First-principles data

ordered BiSbS₁.₅Te₁.₅, free-standing 2D crystal by optB86b-vdW → ionization energy 5.3 eV
VNbTi₂O₈ [Imm2, No. 44], (010) slab, 9.8 Å film by hybrid DFT (HSE06) → ionization energy 6.2 eV